DFT results

compound & system & method & result \\
\hline
one CO molecule on free-standing graphene with a six-atom hole (one ring) whose 6 rim atoms are replaced by N & at the transition state for passing through & r2SCAN+rVV10 & distance of its centre of mass from the sheet's mid-plane 0.29 Å; lateral distance of its centre of mass from the defect's centre 0.00 Å; acute angle between the line from the molecule's O to its C and the sheet's normal 1 degrees; Bader charge of the molecule -0.02 e; shortest distance from the molecule's O to the sheet's N 2.86 Å; O-C bond length in the molecule 1.130 Å \\
gaseous PH2(OiPr) & name: isopropoxyphosphine & ωB97X-D3(BJ) & zero-point energy 3.195 eV \\